Calculated properties

Crystal; Case; Method; Remark; Result
clean Si0.5Ge0.5(001)-(2×1) surface, pseudomorphically strained to Si (−2.0% strain); reaction PH3(g) → PH2* + H* (dissociative adsorption) at the two atoms of one dimer (bare Ge and bare Ge), 2.36 nm² cell; r²SCAN+rVV10; one random arrangement of the alloy; "length of the new P-Ge bond in the product 2.33 Å; length of the new H-Ge bond in the product 1.53 Å"
unpassivated, adsorbate-free Ge(001) surface, 2×1; "reaction PH3(g) → PH2* + H* (dissociative adsorption; PH2 goes to the Ge atom and H to the P atom) at the two atoms of one dimer (bare Ge and bare P), 2.56 nm² cell"; r²SCAN+rVV10; -; "length of the new P-Ge bond in the product 2.35 Å; length of the new H-P bond in the product 1.42 Å"